compound & symmetry & system & functional & remark & result \\
\hline
Cd$_4$Ge$_4$As$_3$P$_5$ & Cm, no. 8 & - & PET-OMAD-S (machine-learned potential) & - & transverse speed of sound in a polycrystal 1.924 km/s; elastic Debye temperature 224.2 K \\
Zn$_5$NiTi$_2$ & I4/mmm, no. 139 & (100) surface, 5.7 Å thin film & r2SCAN & - & surface energy 1.63 J/m² \\
Al$_2$CuCo$_3$ & P4mm, no. 99 & (110) surface, 7.9 Å thin film & r²SCAN+rVV10 & doubtful: it includes the strain energy of another functional's geometry & surface energy 2.03 J/m² \\
Zn$_9$ScMg$_2$ & C2/m, no. 12 & - & HSE06 & - & density of states within about 0.4 eV of the Fermi level 0.274 states/eV per atom \\
ordered InP$_{0.5}$Sb$_{0.5}$ & Cm, no. 8 & (010) surface, 8.8 Å thin film & HSE06 & - & theoretical smallest direct gap 1.613 eV \\
Cu$_2$CaBaSi$_2$ & P$\bar{3}$m1, no. 164 & - & LDA & doubtful: it includes the strain energy of another functional's geometry & formation energy -0.34 eV per atom \\
TaSn$_2$Se$_6$ & R$\bar{3}$, no. 148 & - & HSE06+D3(BJ) & doubtful: it includes the strain energy of another functional's geometry & formation energy -0.53 eV per atom \\
ordered In$_{0.5}$Ga$_{0.5}$Se & Pmma, no. 51 & 2D slab, 2 monolayers & HSE12s & - & theoretical band gap 2.12 eV \\
Ni$_3$Pt$_5$Fe$_2$ & C2/m, no. 12 & - & EAM (force field) & - & volume 12.7 Å³ per atom \\
AlNiS$_2$ & I$\bar{4}$2d, no. 122 & Pt$_\text{Ni}$, 25% Pt doping & LAK & doubtful: the cells may differ in a second way, such as a distortion that only some of them made, so their differences needn't come from the stated change & density of states within about 0.4 eV of the Fermi level 0.205 states/eV per atom; spin polarisation near the Fermi level -94.29 %; largest spin moment on one atom 1.097 μB \\
Co$_6$HfSi$_6$ & P6/mmm, no. 191 & Fe$_\text{Co}$, 5.56% Fe doping & v2-sregTM & doubtful: the cells may differ in a second way, such as a distortion that only some of them made, so their differences needn't come from the stated change & density of states within about 0.4 eV of the Fermi level 0.514 states/eV per atom \\
ordered BaS$_{0.25}$Se$_{0.75}$ & Pmmm, no. 47 & Te$_\text{S}$, 1/4 substitution & DD-r²SCANH & - & theoretical widest gap near the Fermi level 3.469 eV; theoretical gap between filled and empty levels 3.469 eV \\